compound, symmetry, system, theory, remark, result
InGaZnO4 (amorphous), -, "Zn atom (bonded to 5 O; to 4 O without the defect; 3.71 Å from the defect) at an O vacancy holding one H (charge -1; as H on metal; the missing O was bonded to 1 In and 2 Ga; nearest metals Ga at 1.5 Å, Zn at 1.6 Å, Zn at 2.3 Å, Ga at 2.5 Å and Ga at 3.0 Å)", HSE06 on r2SCAN geometries, "such values missed their lab check; a learned potential made the glass; metals trap two of the electrons, and in HSE06 such forms are almost never as stable as charge +1", nuclear quadrupole coupling constant C_Q of ⁶⁷Zn 21.9 MHz
abstraction Zn(C2H5)2(g) + CH3(g) → Zn(CH3CH)(C2H5)(g) + CH4(g), -, -, ωB97X-D3(BJ), -, S(products) − S(reactants) at 298 K and 1 bar 7.8 J/(mol K); reaction zero-point energy change ΔE_ZPE 4.9 kJ mol⁻¹
monoclinic ZrO2, P21/c, "Te on O's site, on the O site with 3 Zr neighbours at a mean 2.09 Å, net spin 0 μB at charge +8 and 1 μB at charge +7", DFT (r2SCAN), it has rearranged away from the named sites; one charge is never the lowest (negative U); an unsure charge correction; this method missed its lab check, (8+/7+) transition level above the valence band 0.90 eV; (8+/7+) transition level below the conduction band 3.26 eV
elemental silicon-I, -, "In_{Si}-Zn_{Si}, charge 0, spin 1/2, about Cs symmetry, nucleus: Si with 1 Zn at 2.32 Å and 3 Si at 2.33 to 2.36 Å, 4.07 Å from the atom with the most spin", hybrid DFT (HSE06), "the cell is far too small for this state; rough, as it's sensitive to the k-mesh; the isotropic part lacks core polarization", isotropic hyperfine interaction with the ²⁹Si nucleus 12.2 MHz; anisotropic ²⁹Si hyperfine constant b (A∥ = a + 2b) -1.28 MHz
a-SiO2 with a surface OH coverage of 4.1 per nm², -, "reaction O-[C3H9Si]* + TaCl5 → O-TaCl4* + [C3H9Si]Cl at a full inhibitor layer of (dimethylamino)trimethylsilane (bound by SiMe3(NMe2) + H* → SiC3H9* + C2H7N; 2.8 per nm²), 1.45 nm² surface unit cell", r2SCAN+rVV10, an unconfirmed saddle; one patch of a glass that a learned potential made; the slab has a lower form, QTAIM charge of the reacting O atom at the transition state -1.47 e; QTAIM charge of the reacting Si atom at the transition state 2.85 e; QTAIM charge of the reacting Ta atom at the transition state 2.72 e; QTAIM charge of the reacting Cl atom at the transition state -0.60 e
cyclo-CH2CH2CH2CHCHCH adsorbed on Ni(111), -, -, rev-vdW-DF2, this method missed its lab check, reaction energy of formation from gaseous CH4 and gaseous H2 4.31 eV
PSG with a cation fraction P/(P + Si) of 1/9 (model Si32P4O74), -, "reaction P=O + H2O → P(OH)-OH of one molecule with one P=O bond, for a typical P=O bond of 1.45 Å, d(P–O) = 1.45, 1.57, 1.57, 1.58 Å at the attacked P, doubly bonded O coordinated to 1 P", r2SCAN on r2SCAN+rVV10 geometries, the same calculation in r2SCAN+rVV10 missed its lab check on reaction energies; the glass is a bond-switching model, E(product) − E(empty glass) − E(free molecule) 0.53 eV
bare α-Al2O3(0001), -, "W atom (in F4W; bonded to 4 F, and to 3 O of the surface) of reacted WF6 (split into F4W (on Al and O) and 2 × F (on Al)), coverage 0.73 per nm²", PBEsol ΔSCF on r2SCAN+rVV10 geometries, "its lab check passed, but had no case like this; its calibration, in a metal, may not carry over; other products may be lower; less sure, as electrons probably drifted into a level that the hole pulls down; functionals disagree widely; less sure for a transition metal in a compound", "W 4f7/2 core-level binding energy (CLBE, from the surface's pre-adsorption vacuum level, aligned to one measured peak) 41.68 eV"
hexagonal wurtzite AlN having Mg on 18.8% of its cation sites and compensating vacancies on 6.25% of its N sites, -, "zero pressure, one Al39Mg9N45 SQS", r2SCAN+rVV10, this method missed its lab check, in-plane optical dielectric constant (perpendicular to c) 4.45; ion-clamped dielectric constant parallel to c 4.76
one Cs atom on a free-standing pristine MoSe2 monolayer with the trigonal prismatic 1H structure, -, -, RPBE on r2SCAN+rVV10 geometries, the same calculation in r2SCAN+rVV10 missed its lab check, "binding energy at the global-minimum site with respect to the free atom, positive if bound 1.00 eV; penetration transition-state energy vs. free atom 9.83 eV"
tungsten atom replacing molybdenum in a free-standing 2H-MoS2 monolayer, -, -, rev-vdW-DF2, not checked against measurements, "E_f(q=0), references bcc W and bcc Mo 0.17 eV"
gaseous GaMe2(iBu), -, name: isobutyldimethylgallium, ωB97M-V//ωB97X-D3(BJ), not checked against measurements, adiabatic ionisation energy 8.03 eV